First-principles data

Crystal & Space group & Case & Theory & Remark & Surface energy [J/m²] \\
\hline
SnHfO4(001) & P2_1/m, monoclinic & t_film = 13.6 Å & TPSS & doubtful: it includes the strain energy of another functional's geometry & 1.13 \\
InBPSb(11-20) & P3m1, trigonal & t_film = 7.8 Å & PET-OMat-S+D3(BJ) (machine-learned potential) & - & 0.73 \\